DFT results

compound	case	method	remark	segregation energy referenced to an interstitial site in bulk WSi₂ (negative values favor segregation) [eV]
interstitial F at the coincidence interface of tetragonal WSi2(110) with N-terminated TiN(111)	most stable interstitial site, one solute atom per 0.71 nm², matched at 4:9 surface cells, rotated by 0.2°, TiN strained by 1.2% and 0.4%	r2SCAN	not checked against measurements; an idealized interface, with no sites tried inside the TiN	-6.01
interstitial F solute at the symmetric tilt grain boundary of C11b WSi₂ with boundary plane (114) and tilt axis [1-10]	ground-state interstitial site, Γ = 1/0.82 atoms/nm²	r2SCAN	not checked against measurements	-3.63